First-principles data

[r2SCAN+rVV10] MoSnSe4 (Cm), neutral v_Se (next to 2 Mo and 1 Sn), 36-atom cell, μi = μi(pure element): E_f = 1.50 eV
[r²SCAN] Al2GaAu3 (P2_1/m), neutral Ga_Al (8-fold site), 24-atom cell, μi = μi(pure element): E_f = 0.41 eV